DFT results

r2SCAN gives Cr3Co7 in C2/m (on the lattice of Cr3Ir7) a magnetic moment of 2.23 μB/atom. r2SCAN gives Ti3ZrO in Pm-3m an incompressibility of 145 GPa. HSE06+D3 predicts that AgH4WNTe4 in I-4 has a calculated band gap of 1.09 eV. r2SCAN gives Sn3ZnN2 in P63/mmc a density of states within about 0.4 eV of the Fermi energy of 0.262 states/eV per atom.